Calculated properties

burnt lime, (110) surface plane, slab thickness = 13.3 Å | HSE06@PBE | calculated electronic band gap: 3.7 eV; vs measured: bulk CaO (Fm-3m): band gap = 6.9 eV (direct, from optical data)
BrIIn₂O₆Sn₂ [Fmmm, #69] | PBEsol | volume per atom: 16 Å3/atom
AlCNbW [P6₃mc, #186], Cd-for-Al substitution (CdAl), 1 of 8 replaced | r2SCAN | lattice constant a: 3.066 angstrom | c-axis length: 13.76 angstrom | average distance from the impurity site to the 12 nearest atoms: 2.979 angstrom | volume change per atom: 1.395 %
SSeZn₂ [P3m1, #156], (11-20) surface plane, slab thickness = 4.0 Å | PET-OMat-S (machine-learned potential) | surface energy per unit area: 0.2 J m⁻²
YGa4AlN6 [Cm], neutral Ga vacancy (site 2 of 2), 36-atom cell | r2SCAN+rVV10 | total magnetization of the cell: 3 Bohr magnetons | maximum local spin moment: 0.574 Bohr magnetons
rhombohedral Sb [R-3m], neutral C interstitial, 32-atom cell, from the pure elements | PBEsol | formation enthalpy: 3.7 eV
MgAgSb [F-43m], (110) surface, 4.6 Å film | PBE+D3(BJ) | E_vac − EF: 3.9 eV
AsGa₂Sb [P3m1, #156], neutral Sb-on-Ga antisite defect (SbGa) (next to 1 As and 3 Sb), 36-atom host supercell | r2SCAN (remark: doubtful: the moment doesn't fit the electron count, so bands are partly filled on this k-mesh) | calculated E_LUMO − E_HOMO: 0.000 eV